Simulation summary

We ran vdW-DF-cx on fluorite MgF2 [Fm-3m] (-3% uniaxial strain along [110]) and found that its average electron effective mass is 0.49 m0.
When O3-type NaCrS2 [R-3m] is calculated with DFT-LDA, the average electron effective mass is 0.77 m0.
When Sr2MnO4 [I4/mmm] is calculated with r2SCAN meta-GGA (remark: doubtful), the average electron effective mass is 0.39 m0.
When matlockite-type SrFBr is calculated with WC, the average electron effective mass is 0.51 m0.
When YScGaN3 [Imm2] (+3% biaxial strain in the (001) plane, other dimensions held) is calculated with DFT (PBEsol) (remark: doubtful), the average electron effective mass is 0.36 m0.
We ran DFT (PBE) on orthorhombic ordered Sn₀.₇₅Si₀.₂₅O₂ [Cmmm, no. 65] (+1% [001] uniaxial strain) and found that its average electron effective mass is 0.19 m0.
When monoclinic VMnP₂S₆ [C2, no. 5] is calculated with rVV10, the average electron effective mass is 1.52 m0.
We ran DFT (PBE) on orthorhombic perovskite NaZnF₃ (-1.5% biaxial strain parallel to (001)) and found that its average electron effective mass is 0.50 m0.
We ran DFT (PBEsol) on cubic SrSnO3 [Pm-3m] (on the lattice of BaSnO3) and found that its average electron effective mass is 0.16 m0.
When monoclinic InSbOF₅ [C2/m, no. 12] (sheared by +4.5% between the [001] and [010] axes) is calculated with DFT (PBEsol), the average electron effective mass is 0.39 m0.
When a two-dimensional crystal of ordered W₀.₅Mo₀.₅Te₂ (+6% uniaxial strain along the shortest lattice vector, other dimensions fixed) is calculated with GLLB-SC, the average electron effective mass is 0.35 m0.
We ran DFT-LDA on rhombohedral Al₇P₂As₅ [R3m, no. 160] and found that its average electron effective mass is 0.36 m0.